DFT results

- SrAu4Sb (F-43m), neutral Au-on-Sb antisite, 24-atom cell: r²SCAN mean radial shift ⟨Δr⟩ of the defect's first neighbours (negative if inward) -0.045 angstrom, largest displacement of a host atom 0.064 angstrom
- TaNbPd (P4/nmm), neutral Ta vacancy, 24-atom cell: r²SCAN mean radial shift ⟨Δr⟩ of the defect's first neighbours (negative if inward) -0.044 angstrom, largest displacement of a host atom 0.179 angstrom
- tetragonal Yb₅Au₃ (I4/mcm), neutral antisite gold on the ytterbium sublattice (Au_Yb) (4-fold site), 32-atom host supercell: r²SCAN mean radial shift ⟨Δr⟩ of the defect's first neighbours (negative if inward) 0.028 angstrom, largest displacement of a host atom 0.276 angstrom
- ZnSb2Te (R3m), neutral Zn-on-Te antisite, 28-atom cell: r2SCAN+D3(BJ) mean radial shift ⟨Δr⟩ of the defect's first neighbours (negative if inward) 0.076 angstrom, largest displacement of a host atom 0.287 angstrom